Sr2RuNbO6 in P4/mmm, at 3 GPa / GGA-PBEsol (remark: doubtful) / electronic DOS in a window of about ±0.2 eV centered on the Fermi energy 0.277 states/eV per atom / electron spin polarization in an energy window around EF -2.66 % / highest spin magnetic moment among all atomic sites 0.414 μB
WPBr in P-6m2, on the lattice of WAsBr / PBE+D3(BJ) / electronic DOS in a window of about ±0.2 eV centered on the Fermi energy 0.877 states/eV per atom
intermetallic Mg2Sc in P6_3/mmc, on the lattice of Mg2Y / TPSS / electronic DOS in a window of about ±0.2 eV centered on the Fermi energy 1.163 states/eV per atom
fluorite-type Al2Cu in Fm-3m / GGA-PBEsol / electronic DOS in a window of about ±0.2 eV centered on the Fermi energy 0.281 states/eV per atom / avg. Fermi velocity vF 11.47 10⁵ m/s
sodium arsenide (NaAs) in F-43m / BLYP / electronic DOS in a window of about ±0.2 eV centered on the Fermi energy 2.444 states/eV per atom / avg. Fermi velocity vF 2.215 10⁵ m/s / total-energy difference E − E_P212121 944.3 meV/atom
gallium niobium sulfide (GaNbS4) in P-6m2 / r²SCAN+rVV10 / electronic DOS in a window of about ±0.2 eV centered on the Fermi energy 0.982 states/eV per atom
ordered CoGe0.4Si0.6 in C2/m / WC / electronic DOS in a window of about ±0.2 eV centered on the Fermi energy 0.556 states/eV per atom / electron spin polarization in an energy window around EF -1.25 % / highest spin magnetic moment among all atomic sites 0.548 μB
GaAlNAs in Pmm2 / GGA-PBEsol / electronic DOS in a window of about ±0.2 eV centered on the Fermi energy 0.158 states/eV per atom / avg. Fermi velocity vF 4.577 10⁵ m/s
ordered Fe3Ge0.5Si0.5 in P4/mmm, -2% biaxial strain in the (001) plane / GGA-PBEsol / electronic DOS in a window of about ±0.2 eV centered on the Fermi energy 0.857 states/eV per atom / electron spin polarization in an energy window around EF -56.65 % / highest spin magnetic moment among all atomic sites 2.113 μB / E(ε) − E(0) 5.071 meV/atom / direction-averaged in-plane stress σip (positive for tension) -3.982 GPa
titanium nitride (TiN) in P-6m2, on the lattice of WN / r²SCAN / electronic DOS in a window of about ±0.2 eV centered on the Fermi energy 0.213 states/eV per atom / avg. Fermi velocity vF 3.714 10⁵ m/s / electron spin polarization in an energy window around EF -9.78 % / highest spin magnetic moment among all atomic sites 0.788 μB
NiCu3 in C2/m / GGA-PBEsol / electronic DOS in a window of about ±0.2 eV centered on the Fermi energy 0.513 states/eV per atom
ordered Ge0.25Si0.75C in Pmm2, -3% biaxial strain in the (001) plane, other dimensions held / DFT-LDA / electronic DOS in a window of about ±0.2 eV centered on the Fermi energy 0.194 states/eV per atom / E(ε) − E(0) 26.96 meV/atom / direction-averaged in-plane stress σip (positive for tension) -13.91 GPa